{"formula": "NiAl2S4", "sg": "C2/m, monoclinic", "xc": "MACE-MPA-0 (machine-learned potential)", "mean atomic volume [Å³ per atom]": 16.7}
{"formula": "YFeCd5", "sg": "P4/mmm, tetragonal", "case": "(110) biaxial strain, ε = -0.8%", "xc": "MACE-MPA-0 (machine-learned potential)", "remark": "not the ground state", "mean atomic volume [Å³ per atom]": 22.7}
{"formula": "InSnGaF6", "sg": "P3, trigonal", "xc": "DFT (LDA)", "mean atomic volume [Å³ per atom]": 14.1}
{"formula": "rhombohedral Lu6MoO12", "sg": "R-3", "xc": "DFT-r2SCAN", "mean atomic volume [Å³ per atom]": 12.8}
{"formula": "CoNi3Si8", "sg": "Cmmm, orthorhombic", "case": "(010) biaxial strain, ε = +2.25%", "xc": "SevenNet-l3i5 (machine-learned potential)", "mean atomic volume [Å³ per atom]": 13.3}
{"formula": "AgCo4", "sg": "I4/m, tetragonal", "case": "(001) biaxial strain, ε = -3%", "xc": "EAM (force field)", "mean atomic volume [Å³ per atom]": 12.4}
{"formula": "Ba6SiGeO2", "sg": "I-42m", "case": "-3% uniaxial strain along [110]", "xc": "DFT-PBEsol", "mean atomic volume [Å³ per atom]": 29.1}
{"formula": "B3Al3As2Sb4", "sg": "P3m1, trigonal", "xc": "PET-OMAD-S (machine-learned potential)", "mean atomic volume [Å³ per atom]": 21.3}